Computed values

According to PBE, HfNbCrN₃ (P3m1, #156) has a density of states within about 0.4 eV of the Fermi energy of 0.294 states/eV per atom.

At the GFN1-xTB (tight binding) level, an As-on-C substitution in Ge₇C (P4̄3m, #215) (sublattice concentration 1/4) shows a density of states within about 0.4 eV of the Fermi energy of 0.135 states/eV per atom.

At the revPBE+D3(BJ) level, a neutral Ge antisite on the Sn site (next to 3 Ge and 1 Sn) in Ge₂Sn₃ (C2/m, #12) (30 atoms per supercell) shows a density of states within about 0.4 eV of the Fermi energy of 0.085 states/eV per atom.

According to PBE, a Se-on-P substitution in WC-type MoP (biaxial ε∥ = +2% on (0001), doping level 1/18) has a density of states within about 0.4 eV of the Fermi energy of 0.441 states/eV per atom.

At the PBE level, MAX-phase Ti₂AlN shows a density of states within about 0.4 eV of the Fermi energy of 0.441 states/eV per atom.

At the PBE level, a neutral S antisite on the Se site (next to 3 Nb) in WNbS₂Se₂ (P3m1, #156) (24 atoms per supercell) (remark: doubtful) shows a density of states within about 0.4 eV of the Fermi energy of 0.382 states/eV per atom.

According to LAK, ZrTi₂N₃ (P3̄m1, #164) has a density of states within about 0.4 eV of the Fermi energy of 0.361 states/eV per atom.

At the LAK level, the neutral W vacancy in Rb₂WCl₆ (Fm3̄m, #225) (36 atoms per supercell) (remark: doubtful) shows a density of states within about 0.4 eV of the Fermi energy of 0.405 states/eV per atom.

According to r2SCAN, an As-on-Sn substitution (site 2 of 4) in AgAuNi₄Sn₄ (Pm, #6) (12.5% As doping) has a density of states within about 0.4 eV of the Fermi energy of 0.371 states/eV per atom.

According to PBEsol, Pt substituting for Cu in Au3Cu (Cmmm) (25% Pt) has a density of states within about 0.4 eV of the Fermi energy of 0.305 states/eV per atom.

According to PBEsol, a neutral Mg-on-Pt antisite (next to 2 Li, 2 Mg and 8 Pt) in LiMgPt4 (P-6) (36-atom cell) has a density of states within about 0.4 eV of the Fermi energy of 0.516 states/eV per atom.

At the r2SCAN level, a Sn-on-In substitution (next to 4 As) in In₂GaAs₂Sb (P3m1, #156) (12.5% Sn doping) shows a density of states within about 0.4 eV of the Fermi energy of 0.121 states/eV per atom.

According to PBEsol, Mn substituting for Ni in CoNiSi4 (P4/mmm) (1 in 4) has a density of states within about 0.4 eV of the Fermi energy of 0.335 states/eV per atom, a spin polarization near EF of -11.06 %, a total spin magnetic moment of the cell of 0.986 μ_B and a maximum local spin moment of 0.884 μ_B.

According to PBE, In substituting for Pd (site 4 of 4) in Pd7Ga3 (C2/m) (14.3% In) has a density of states within about 0.4 eV of the Fermi energy of 0.383 states/eV per atom.

According to PBE, Rh₆PbGe (P6̄m2, #187) has a density of states within about 0.4 eV of the Fermi energy of 0.965 states/eV per atom.

At the PW91 level, the neutral Ge vacancy (7-fold site) in Pt₄Ge₃Si₃ (P6̄m2, #187) (30 atoms per supercell) shows a density of states within about 0.4 eV of the Fermi energy of 0.334 states/eV per atom.